Simulation summary

* the transition state of the gas-phase protolysis WOF4 + HBr → WOBrF3 + HF, singlet path: ωB97X-D3(BJ) length of the forming H–F bond 1.14 angstrom, Mayer bond order between the bond-forming H and F atoms 0.48
* transition state for the gas-phase protolysis reaction Mo(CH3O)2F4 + CH3OH → Mo(CH3O)3F3 + HF, on the singlet potential energy surface: ωB97X-D3(BJ) length of the forming H–F bond 1.11 angstrom, Mayer bond order between the bond-forming H and F atoms 0.55
* TS of the protolysis MoF5(g) + HN(CH3)2(g) → Mo(N(CH3)2)F4(g) + HF(g), doublet PES: ωB97X-D3(BJ) length of the forming H–F bond 1.01 angstrom, Mayer bond order between the bond-forming H and F atoms 0.75
* reactant adduct in the vapor-phase protolysis step Hf(NH2)3F + NH3 → Hf(NH2)4 + HF, calculated as a singlet: ωB97X-D3(BJ) distance between the H and F atoms that become bonded in the reaction 2.84 angstrom, bond order (Mayer) of the H–F bond formed on going from reactants to products 0.00
* transition state for the gas-phase protolysis reaction Hf(OH)3F + H2O → Hf(OH)4 + HF, on the singlet potential energy surface: ωB97X-D3(BJ) length of the forming H–F bond 1.08 angstrom, Mayer bond order between the bond-forming H and F atoms 0.59
* the transition state of the gas-phase protolysis MoF5 + CH3CH(CH3)OH → Mo(CH3CH(CH3)O)F4 + HF, doublet path: ωB97X-D3(BJ) length of the forming H–F bond 1.11 angstrom, Mayer bond order between the bond-forming H and F atoms 0.55
* transition state for the gas-phase protolysis reaction PtF6 + CH3CH2OH → Pt(CH3CH2O)F5 + HF, step 1 of the 2-step triplet mechanism: ωB97X-D3(BJ) distance between the H and F atoms that become bonded in the reaction 0.95 angstrom, bond order (Mayer) of the H–F bond formed on going from reactants to products 0.89
* silyl-transfer reaction ZrF4 + SiH2Cl2 → Zr(SiHCl2)F3 + HF in the gas phase: ωB97X-D3(BJ) interatomic distance R(H-F) of the newly created bond in the second product 0.93 angstrom, second-product Mayer bond order for the newly created H–F bond 0.97